Formula & System & Functional & Remark & Result \\
\hline
junction of two fcc Ir(111) electrodes with 27.8 O atoms per nm² between them & written from bottom to top, close-packed rows parallel, upper lead a twin of the lower & PBEsol & the same calculation in r2SCAN missed its lab check; an idealized interface & separation energy per unit area at the weakest plane 1.81 J/m² \\
W (bcc) Sigma 11 CSL grain boundary (symmetric tilt, plane (113), rotation axis [1-10]) & - & PBEsol & not checked against measurements & W_sep (work of separation) 5.59 J/m² \\
hcp Ru (40-45)[1-210] symmetric tilt grain boundary & - & RPBE & not checked against measurements & W_sep (work of separation) 4.07 J/m² \\
Σ27 (115)[1-10] symmetric tilt grain boundary in fluorite NiSi2 & - & r2SCAN & not checked against measurements & W_sep (work of separation) 2.50 J/m² \\